Formula  Space group  Method  Result
HgLaRbS₃  No. 63  r2SCAN+rVV10  electron effective mass m* 0.36 m_e
B₄VZr  No. 191  r2SCAN  resistivity × MFP, worst axis 12.0 ×10⁻¹⁶ Ω m²
InSnTe2  R-3m  r2SCAN+rVV10  imaginary part of the dielectric constant due to interband transitions at 3 eV 18; imaginary part of the dielectric constant due to interband transitions at 5 eV 3.4
C₁₉H₁₄F₂O₅  No. 2  r2SCAN+rVV10 shifted to the HSE06 gap  RI (long-wavelength limit) 1.76; high-frequency relative permittivity 3.10; RI at 589 nm 1.82; Δn(λ → ∞) 0.297; 589 nm birefringence 0.366; Abbe's number 15
AsC₂Zr₄  No. 63  r2SCAN  imaginary part of the dielectric constant due to interband transitions at 0.5 eV 34; imaginary part of the dielectric constant due to interband transitions at 0.75 eV 36; imaginary part of the dielectric constant due to interband transitions at 1 eV 36; imaginary part of the dielectric constant due to interband transitions at 1.25 eV 28; imaginary part of the dielectric constant due to interband transitions at 1.5 eV 21; imaginary part of the dielectric constant due to interband transitions at 2 eV 13
La3NiAl2O9  P-3m1  r2SCAN+U  size of the Al NMR quadrupolar coupling C_Q 0.547 MHz; max. NQR freq. (Al) 0.164 MHz
Ca2Pd6Ge  R-3m  r2SCAN  main component V_zz of the EFG tensor at Ca 0.74 ×10²¹ V/m²; η_Q(Ca) 0.00; size of the Ca NMR quadrupolar coupling C_Q 0.727 MHz; max. NQR freq. (Ca) 0.156 MHz; main component V_zz of the EFG tensor at Pd -8.56 ×10²¹ V/m²; η_Q(Pd) 0.00
Al₂Rh₃Sr  No. 191  r2SCAN  absorption cross section per unit volume of a small sphere in water from 400 to 700 nm 26 μm²/μm³; absorption cross section per unit volume of a small sphere in water from 700 to 1350 nm 4.9 μm²/μm³
H₃O₃P  No. 33  r2SCAN+rVV10  mean Bader charge on hydrogen atoms 0.27 e; mean Bader charge on phosphorus atoms 3.66 e; mean Bader charge on oxygen atoms -1.49 e
LaPt₃Zn₂  No. 191  r2SCAN  imaginary part of the dielectric constant due to interband transitions at 3 eV 8.5; imaginary part of the dielectric constant due to interband transitions at 5 eV 6.7
CePt₂Sn  No. 194  r2SCAN  theoretical energy band gap 0.0 eV
Mg₃NiPt₁₂  No. 123  r2SCAN  magnitude of the spin contribution to the nickel magnetic moment in the presence of SOC 0.95 μB